Simulation summary

tetragonal Zn2NiFe [P4/mmm, tetragonal] by HSE06 → calculated VBM–CBM gap 0.0 eV
tetragonal In2Rh [P4/mmm, tetragonal] by r²SCAN → unit cell dimension a 4.598 angstrom, c-axis length 3.000 angstrom
orthorhombic SnCa2O4 [Pbam, orthorhombic], point defect Ti_Sn, sublattice concentration 1/4 by r²SCAN → unit cell dimension a 5.725 angstrom, b-axis lattice constant 9.645 angstrom, c-axis length 3.243 angstrom, mean distance between the dopant and its 6 nearest neighbours 2.018 angstrom, volume change per atom -1.773 %
tetragonal Ag2Nb3 [I4/mmm, tetragonal], (110) face, film 9.5 angstroms in thickness by r²SCAN → specific surface energy 1.8 J/m^2